First-principles data

rev-vdW-DF2 predicts that the band of the bend of SiH bonded to three Si (2 modes per cell) at the reacting site after the step AsH3(g) → AsH2* + H* (at the two atoms of one dimer (bare Si and bare Si)) on adsorbate-free Si(001)-(2x1) (2.4 nm² per periodic cell) (remark: not checked against measurements; the product may have lower forms) has a per-cell infrared absorption intensity for light polarized normal to the surface of 0.1 km/mol.

rev-vdW-DF2 gives the band of the symmetric Si-Cl stretch of Cl bonded to Si (mixed with the motion of the slab's own bonds; skeletal bend at Si bonded to three Cl and O; one mode per cell) at the reacting site after the step O-H* + SiCl4 → O-SiCl3* + HCl on amorphous SiO2 with 4.1 OH per nm² (1.5 nm² cell) (remark: not checked against measurements; one small patch, and a learned potential made the glass; the product may have lower forms; less sure, as it couples to atoms that were held) a per-cell infrared absorption intensity for light polarized normal to the surface of 14 km/mol.